According to DFT (r2SCAN), Dy$_{3}$Pd$_{2}$Ga$_{9}$ (Immm, orthorhombic) has a number of 5d electrons per dysprosium atom in filled states of 2.2, a centroid of the occupied Dy 5d PDOS (E$_{F}$ = 0) of -3.06 eV, a number of 4d electrons per palladium atom in filled states of 9.2, a centroid of the occupied Pd 4d PDOS (E$_{F}$ = 0) of -3.95 eV, a number of 4s electrons per gallium atom in filled states of 1.0 and a centroid of the occupied Ga 4s PDOS (E$_{F}$ = 0) of -7.49 eV.
According to DFT (r2SCAN), Mn$_{2}$ZnN (Cmcm, orthorhombic) has a number of 3d electrons per manganese atom in filled states of 5.5, a centroid of the occupied Mn 3d PDOS (E$_{F}$ = 0) of -3.25 eV, a number of 3d electrons per zinc atom in filled states of 10, a centroid of the occupied Zn 3d PDOS (E$_{F}$ = 0) of -7.72 eV, a number of 2p electrons per nitrogen atom in filled states of 4.4 and a centroid of the occupied N 2p PDOS (E$_{F}$ = 0) of -5.67 eV.
At the DFT (r2SCAN) level, Fe$_{10}$ZnAl$_{5}$ (I422, tetragonal) shows a number of 3d electrons per iron atom in filled states of 6.8, a centroid of the occupied Fe 3d PDOS (E$_{F}$ = 0) of -2.68 eV, a number of 3d electrons per zinc atom in filled states of 9.9, a centroid of the occupied Zn 3d PDOS (E$_{F}$ = 0) of -7.79 eV, a number of 3p electrons per aluminum atom in filled states of 2.7 and a centroid of the occupied Al 3p PDOS (E$_{F}$ = 0) of -3.64 eV.
According to DFT (r2SCAN), Rh$_{4}$Pt$_{4}$In (I4/mmm, tetragonal) has a number of 5p electrons per indium atom in filled states of 2.1 and a centroid of the occupied In 5p PDOS (E$_{F}$ = 0) of -4.22 eV.
According to r2SCAN+U, HgNiGe$_{2}$O$_{6}$ (C2/c, monoclinic) has a number of 4p electrons per germanium atom in filled states of 1.0, an occupied Ge 4p band center relative to the valence band maximum of -4.63 eV, a number of 2p electrons per oxygen atom in filled states of 5.1 and an occupied O 2p band center relative to the valence band maximum of -2.96 eV.
At the DFT (r2SCAN) level, LuNiPb (P-62m, hexagonal) shows a number of 6s electrons per lead atom in filled states of 1.4, a centroid of the occupied Pb 6s PDOS (E$_{F}$ = 0) of -9.42 eV, a number of 6p electrons per lead atom in filled states of 2.9 and a centroid of the occupied Pb 6p PDOS (E$_{F}$ = 0) of -3.10 eV.
At the r2SCAN+rVV10 level, Cs$_{4}$Cu$_{2}$BiAs (Amm2, orthorhombic) shows a number of 5p electrons per cesium atom in filled states of 6.0, an occupied Cs 5p band center relative to the valence band maximum of -9.87 eV, a number of 3d electrons per copper atom in filled states of 9.8, an occupied Cu 3d band center relative to the valence band maximum of -2.01 eV, a number of 6s electrons per bismuth atom in filled states of 1.8 and an occupied Bi 6s band center relative to the valence band maximum of -9.81 eV.
At the DFT (r2SCAN) level, AgSO3F (P21) shows a number of 2p electrons per fluorine atom in filled states of 5.4 and an occupied F 2p band center relative to the valence band maximum of -6.20 eV.
At the r2SCAN+rVV10 level, Cs7TaP4 (Pmn21) shows a number of 5p electrons per cesium atom in filled states of 5.9, an occupied Cs 5p band center relative to the valence band maximum of -9.88 eV, a number of 5d electrons per tantalum atom in filled states of 3.8, a number of 3p electrons per phosphorus atom in filled states of 4.5 and an occupied P 3p band center relative to the valence band maximum of -1.20 eV.
According to r2SCAN+U+rVV10, KBiMn$_{2}$Cl$_{8}$ (P-1, triclinic) has a number of 3p electrons per potassium atom in filled states of 6.0, an occupied K 3p band center relative to the valence band maximum of -11.74 eV, a number of 6s electrons per bismuth atom in filled states of 2.0, an occupied Bi 6s band center relative to the valence band maximum of -9.35 eV, a number of 6p electrons per bismuth atom in filled states of 1.8 and a number of 3d electrons per manganese atom in filled states of 5.2.
According to DFT (r2SCAN), Mg$_{2}$Bi (I4/mmm, tetragonal) has a number of 6s electrons per bismuth atom in filled states of 1.9, a centroid of the occupied Bi 6s PDOS (E$_{F}$ = 0) of -11.36 eV, a number of 6p electrons per bismuth atom in filled states of 4.7 and a centroid of the occupied Bi 6p PDOS (E$_{F}$ = 0) of -2.89 eV.
At the DFT (r2SCAN) level, KYbSiS4 (P21) shows a number of 3p electrons per potassium atom in filled states of 6.0, an occupied K 3p band center relative to the valence band maximum of -12.83 eV, a number of 5d electrons per ytterbium atom in filled states of 1.8, a number of 4f electrons per ytterbium atom in filled states of 13.3, an occupied Yb 4f band center relative to the valence band maximum of -1.44 eV and a number of 3p electrons per silicon atom in filled states of 2.2.